Computed values

AgCuCl2 (P3m1) by DFT (PBE) => directionally averaged hole effective mass (harmonic mean) 0.833 mₑ, G_Hill 6.14 GPa, isotropic Young's modulus in the Voigt–Reuss–Hill (VRH) scheme 17.42 GPa, elastic tensor component C11 40.26 GPa, elastic tensor component C12 28.57 GPa